Calculated properties

| crystal | space group | case | method | remark | γ_surf [J/m^2] |
|---|---|---|---|---|---|
| Sc4Co2Cu | R-3m | (0001) facet, film thickness 21.1 Å | MACE-MPA-0 (machine-learned potential) | - | 1.10 |
| InGa3N4 | I-42m | (100) surface, 4.6 Å film | DFT (PBEsol) | - | 2.12 |
| Mn2AuC | R-3m | (11-20) surface, 8.6 Å film | DFT (PBEsol) | - | 2.18 |
| MgHfAs2 | R-3m | (11-20) facet, film thickness 5.7 Å | MS1 | doubtful: it includes the strain energy of another functional's geometry | 1.27 |